Simulation summary

[r2SCAN+rVV10] hydroxylated monoclinic ZrO2(-111), with 4.5 bridging OH per nm², surface Zr atom (bonded to 6 O, and to C of the adsorbate; 1.8 Å below the adsorbate-free surface's top heavy atom) beside intact adsorbed AlEt3, coverage 0.75 per nm² (remark: a bond of the surface opens): smallest bond length d(Zr–O) = 2.07 Å, longest Zr-O bond distance = 2.18 Å, length of the Zr-C bond to the adsorbed species = 2.88 Å